DFT results

formula & space group & case & method & remark & result \\
\hline
SiO2 (amorphous) & - & reaction Si-O + NH3 → Si-NH2 + H-O of one molecule with one Si-O bond, 3-bond average, typical sites & r2SCAN+rVV10 & barely checked against measurements; a learned potential made the glass; probably about 0.2 eV too low, to judge by coupled cluster on molecules & E_TS (vs. free gas + empty glass) 1.72 eV \\
reaction AsO2I(g) + e⁻ → I⁺(g) + AsO2⁻(g) + e⁻ & - & - & B2GP-PLYP-D3(BJ)//ωB97X-D3(BJ) & not checked against measurements & minimum energy thermochemically required for the reaction at 0 K 8.32 eV \\
B at the coincidence interface of Rh(111) with TiN(001) & - & one solute atom per 1.00 nm², matched at 16:11 surface cells, rotated by 4.3°, TiN strained by 2.4% and -0.8% & r2SCAN & this method missed its lab check; an idealized interface, with no sites tried inside the TiN; the host has moments that may be an artifact & Rice-Wang change in cleavage work per impurity atom (negative when embrittling), impurity left on the Rh side of the cleaved interface 0.70 eV; work of separation with solute minus that without, per area (solute on the Rh side of the fracture) 0.11 J m-2 \\
otherwise clean Si(001)-2×1 at ε∥ = −1.5% & - & reaction H* + H* → H2(g) (recombinative desorption) at neighbouring atoms of two dimers in one row (Si-H and Si-H), A = 2.29 nm² per surface cell & HSE06-D3(BJ)//r2SCAN+rVV10 & r2SCAN+rVV10 missed its lab check on barriers; a state with two lone dangling bonds may have a lower, spin-polarized form & activation energy 2.05 eV; E_b,rev referenced to the adsorbed products 0.36 eV \\
In-Ga-Zn oxide (amorphous, 1:1:2 metal atomic ratio) & - & O atom (bonded to 2 In, 1 Ga and 1 Zn at 1.95 to 2.26 Å), quenched, defect-free, sample ID 6 & LAK on r2SCAN geometries & such values missed their lab check; a learned potential made the glass & C_Q(¹⁷O) -2.48 MHz \\
unsupported (001) nanosheet comprising 4 cationic layers of m-Hf0.5Zr0.5O2 (P21/c) & - & alternately stacked Hf and Zr planes, 2 F replacing one O at a coverage of 2 substitution(s) per 27 Å² cell on each face & one-shot HSE06 on r2SCAN+rVV10 orbitals and geometries & not checked against measurements; the k-mesh can miss a band edge & ionisation energy I measured to the upper of the slab's two vacuum levels 10.40 eV; ionization potential (IP) at the face with the lower vacuum level 10.36 eV; χ (face with higher E_vac) 4.65 eV; electron affinity E_ea of the termination with the lower vacuum energy 4.60 eV; calculated energy gap (counting any surface states) 5.8 eV \\
a free-standing (011) film of 4 cation layers cut from polar orthorhombic (Pca21) HfO2 & - & polar axis c, with 1 × (F⁻ added on the positive face and O replaced by F on the negative face) per 37 Å² cell & r2SCAN+rVV10 & not checked against measurements & interlayer spacing between cation layers 1 and 2 (numbered from the positively polarized surface) 1.351 Å; interlayer spacing between cation layers 2 and 3 (numbered from the positively polarized surface) 2.040 Å; interlayer spacing between cation layers 3 and 4 (numbered from the positively polarized surface) 1.548 Å \\
an isolated pair of neutral Cr and La atoms & - & lowest electronic state found, spin-unrestricted & scalar-relativistic PBE0 & unlike r2SCAN's & number of excess majority-spin electrons at a distance of 0.4 Å 3; number of excess majority-spin electrons at a distance of 1.6 Å 3 \\
SiHF2* on Ir(111) & - & - & RPBE//rev-vdW-DF2 & the same calculation in rev-vdW-DF2 missed its lab check & formation energy (gas-phase references: HF, SiH4, H2) -2.97 eV \\
beta-Si3N4 (0001) surface, 6.0 NH2/nm² + 6.0 NH/nm² & - & reaction N-HfCl3* + NH3 + NH3 → N-HfCl2(NH2)* + NH3·HCl (co-reactant's ligand exchange; following N-H* + HfCl4 → N-HfCl3* + HCl; the grafted Hf is bonded to one N and three NH2 of the surface), A = 1.50 nm² per surface cell & r2SCAN+rVV10 & not checked against measurements & pre-reaction co-adsorption energy of both molecules, negative for binding -0.94 eV; energy of reaction from isolated reactants to adsorbed products, before any product desorbs -0.46 eV \\
gas-phase dissociation Zn(CH2SiMe3)Cl⁺ → ZnCl⁺ + CH2SiMe3 & - & - & ωB97M-V//ωB97X-D3(BJ) & not checked against measurements & dissociation energy at 0 K 2.98 eV \\
Li–Ti pair (neutral atoms, isolated) & - & titanium projectile, lithium target at rest, energies in the laboratory system, classical scattering by the repulsive branch of the lowest state identified & scalar-relativistic r2SCAN & not checked against measurements & nuclear stopping cross section at 790 eV 281 eV Å²; nuclear stopping cross section at 2369 eV 394 eV Å²; nuclear stopping cross section at 7897 eV 513 eV Å²; nuclear stopping cross section at 23692 eV 540 eV Å² \\
W(110) (clean surface) & - & C atom (in C8H10O2Ru; bonded to 2 H, C and Ru; one of 2 alike) of reacted tricarbonyl(2,3-dimethylbutadiene)ruthenium (split into C8H10O2Ru (on W) and CO (on W)), adsorbate coverage of 0.88 per nm² & r2SCAN on r2SCAN+rVV10 geometries & other products may be lower; a charge-transfer final state, so the main line may lie higher & final-state Bader charge of C, including the core-hole charge -1.20 e; Bader electrons gained by the adsorbate upon core-hole creation (overestimates the charge transfer) 0.88 \\
Ru(0001) with a quarter monolayer of atomic oxygen adsorbed at hcp hollows in a (2×2) arrangement & - & surface O atom (bonded to Ru, and to Si of the adsorbate; 0.8 Å above the adsorbate-free surface's top heavy atom) beside reacted SiH2I2 (split into HISi (on O and Ru), H (on Ru) and I (on Ru)), adsorbate coverage of 0.99 per nm² & r2SCAN+rVV10 & other products may be lower & bond length d(O-Ru) 2.05 Å; oxygen–silicon bond distance to the adsorbate 1.62 Å \\
one H2 molecule on free-standing monolayer h-BN with a ten-atom hole (two fused rings) whose 8 rim atoms each carry one H & - & the relaxed defect's two sides differ, and one is called the upper & transition-state theory on HSE06-D3(BJ) on r2SCAN+rVV10 geometries & not checked against measurements; rough, by a factor of ten or more; no tunnelling & log10 of the number of permeation-barrier crossings per pore per second from feed gas at 1 bar and 25 °C 5.8; log10 of the number of permeation-barrier crossings per pore per second from feed gas at 1 bar and 400 °C 7.1 \\
NH3* + I* -> NH2* + HI* on Cu (111) & - & - & harmonic transition-state theory on rev-vdW-DF2 & this method missed its lab check on barriers; only an estimate, as no saddle converged & base-10 logarithm of the per-site forward rate constant in s⁻¹ at 200 °C and unit coverages -8.8; base-10 logarithm of the per-site forward rate constant in s⁻¹ at 300 °C and unit coverages -5.0; base-10 logarithm of the per-site forward rate constant in s⁻¹ at 400 °C and unit coverages -2.4; 300 °C reverse rate constant per site at unit coverages, log10(k/s⁻¹) 12.3 \\
gas-phase silylation TS for RhCl(CO)2 + Si2Cl6 → Rh(SiCl3)(CO)2 + SiCl4 & - & spin multiplicity 1, reaction step 1/2 & ωB97X-D3(BJ) & - & Rh-Cl bond length (bond that breaks during the reaction) 2.31 Å; Rh–Cl Mayer BO (bond cleaved in the reaction) 0.89; d(Si–Si) of the breaking bond 2.42 Å; Mayer BO for the Si-Si bond that undergoes cleavage 0.70; r_Rh–Si (bond formed during the reaction) 2.61 Å; Rh-Si Mayer bond order (bond formed by the reaction) 0.41 \\
oxygen-deficient tetragonal ZrO2 (P42/nmc), 4.69% of O sites vacant with no charge compensation & - & Zr32O61 supercell, cell shape and volume relaxed to zero stress & HSE06 & not checked against measurements & average high-frequency dielectric constant ε_∞ 5.38 \\
H-terminated Ge(110) (one H per surface Ge atom) & - & etch step (*Ge)(*GeH)2GeF + HF(g) + NH3(g) → (*Ge)(*GeH)GeF2 + *GeH2 + NH3(g) (HF breaking the Ge-Ge chain bond, with NH3 as the proton's relay), simulation cell of 1.36 nm² & r2SCAN+rVV10 & - & ZPE correction to the activation energy from the adsorbed state -0.12 eV; zero-point vibrational energy (ZPVE) contribution to the transition state energy relative to isolated reactants 0.03 eV; ZPE correction to the coadsorption energy of both molecules before reaction 0.15 eV; zero-point correction ΔE_ZPE to the energy of reaction from isolated reactants to isolated products 0.01 eV \\
reaction dmap* + O* → CH3N(CH2)CH2CH(CH3)O* + OH* on Ni(111) & - & dmap: 1-dimethylamino-2-propoxide & harmonic transition-state theory on optB88-vdW//rev-vdW-DF2 & the same calculation in rev-vdW-DF2 missed its lab check on barriers & base-10 logarithm of the per-site forward rate constant in s⁻¹ at 200 °C and unit coverages -1.7; base-10 logarithm of the per-site forward rate constant in s⁻¹ at 300 °C and unit coverages 0.8; base-10 logarithm of the per-site forward rate constant in s⁻¹ at 400 °C and unit coverages 2.6; 300 °C reverse rate constant per site at unit coverages, log10(k/s⁻¹) 3.0 \\
ZrO2:In (12.5 cat%) in the monoclinic P21/c phase with compensating V_O on 3.12% of sites & - & fully relaxed, single Zr28In4O62 SQS & HSE06 & not checked against measurements & short lattice constant of the pseudocubic cell 5.177 Å; intermediate axis length of the pseudocubic unit cell 5.189 Å; length of the longest pseudocubic cell edge 5.340 Å \\
a-Ga-Zn-O (cation ratio Ga:Zn = 2:1) & - & H atom (neighbours Zn at 1.74 Å (which has 4 O), Zn at 1.79 Å (3 O), Zn at 2.07 Å (4 O); nearest O at 2.46 and 2.54 Å) at interstitial H (charge 0; as H on metal; nearest metals Zn at 1.7 Å, Zn at 1.8 Å, Zn at 2.1 Å, Ga at 3.3 Å and Ga at 3.5 Å) & HSE06 on r2SCAN geometries & a learned potential made the glass; this form is never the stable one in HSE06 & ¹H a_iso 524 MHz; ¹H hyperfine interaction along the principal axis of weakest coupling 523 MHz; ¹H hyperfine interaction along the principal axis of second-strongest coupling 524 MHz; principal hyperfine parameter A_ii of ¹H (largest in magnitude) 526 MHz \\
SiH2F* → SiH2* + F* on Rh(211) & - & - & harmonic transition-state theory on optB88-vdW//rev-vdW-DF2 & the same calculation in rev-vdW-DF2 missed its lab check on barriers; a bond is so stretched that an adsorbate may be little more than its pieces; only an estimate, as no saddle converged & lg(k_fwd/s⁻¹) at 200 °C 0.1; lg(k_fwd/s⁻¹) at 300 °C 2.2; lg(k_fwd/s⁻¹) at 400 °C 3.7 \\
Ne–V pair (neutral atoms, isolated) & - & for the lowest-energy unrestricted determinant found & scalar-relativistic LDA & unlike r2SCAN's & number of excess majority-spin electrons at a distance of 0.15 Å 1; number of excess majority-spin electrons at a distance of 1.3 Å 3; number of excess majority-spin electrons at a distance of 1.4 Å 3 \\
gaseous BCl2Br & - & name: bromodichloroborane & ωB97M-V//ωB97X-D3(BJ) & not checked against measurements & EA (adiabatic) 0.54 eV; anion vertical electron detachment energy (VEDE) 1.70 eV \\
amorphous In-Ga-Zn oxide (In:Ga:Zn = 2:2:1) & - & O atom (bonded to 2 In and 1 Ga at 1.86 to 2.19 Å), defect-free, quenched sample 5 & HSE06 on r2SCAN geometries & such values missed their lab check; a learned potential made the glass & C_Q(¹⁷O) 4.88 MHz \\
formation of Ti(N(CH3)2)Br3 and SiH3Br from TiBr4 and SiH3N(CH3)2 by gas-phase ligand exchange & - & - & PBE0-D3(BJ)//ωB97X-D3(BJ) & not checked against measurements & enthalpy barrier at 298 K with respect to the free reactants on the singlet potential energy surface 33.8 kJ/mol \\
CCCHCO* → CHCC* + CO* on Co(0001) & - & - & harmonic transition-state theory on r2SCAN+rVV10//rev-vdW-DF2 & the same calculation in rev-vdW-DF2 missed its lab check on barriers; its magnetic state may differ from rev-vdW-DF2's & lg(k_fwd/s⁻¹) at 200 °C 8.7; lg(k_fwd/s⁻¹) at 300 °C 9.6; lg(k_fwd/s⁻¹) at 400 °C 10.2 \\
(CH3)3CN adsorbate layer on the Si termination of hexagonal MoSi2(10-11) & - & in-plane cell area 1.78 nm² & r2SCAN+rVV10//rev-vdW-DF2 & not checked against measurements; the surface itself rearranges & adlayer energy of formation normalized per adsorbate, 5.6 adsorbates per nm², reference gases CH4, NH3 and H2 4.01 eV \\
layer-doped antipolar Pbca HfO2 (12.5% Si on a cation basis, filling in turn neighboring cation planes whose normal is the polar phase's b axis) & - & Hf28Si4O64 supercell, cell shape and volume relaxed to zero stress & r2SCAN+rVV10 & - & effective CN of Si 4.5; mean Si bond length 1.726 Å; effective CN of Hf 6.7; mean Hf bond length 2.127 Å; effective CN of O 2.9; mean O bond length 2.032 Å \\
Au2 Sc1 & No. 139 & - & RPBE + Boltzmann transport with electron-phonon scattering & the same calculation in r2SCAN missed its lab check & electrical resistivity due to phonon scattering at 295 K, current along a 10.5 μΩ·cm; electron-phonon resistivity at 295 K along [001] 10.7 μΩ·cm; phonon-limited ρ (295 K, from direction-averaged σ) 10.6 μΩ·cm; phonon-limited electron mean free path at 295 K, calculated as ρλ divided by the phonon-limited resistivity 15.5 nm \\
Al in place of one Ti atom 5.1 Å below the Si/Ti-terminated TiSi(210) surface & - & axes b < c < a & RPBE on rescaled rev-vdW-DF2 geometries & the same calculation in rev-vdW-DF2 missed its lab check on pure metals & energy to replace one titanium atom with aluminum using the elemental solids as reservoirs 2.64 eV \\